DFT results

Task: estimate the r2SCAN result for S substituted for Co in the [1-10]-tilt Σ9 (221) symmetric grain boundary of fluorite CoSi2 (segregation site: most open Co, boundary area per solute atom = 1.27 nm²) (remark: not checked against measurements).
Answer: segregation energy from a substitutional site in bulk CoSi2 (negative if bound) 0.28 eV